Calculated properties

crystal & method & remark & reaction energy (each species adsorbed separately) [eV] \\
\hline
H–I bond cleavage in adsorbed HI on Ru(0001), leaving H* and I* & RPBE//rev-vdW-DF2 & not checked against measurements & -2.24 \\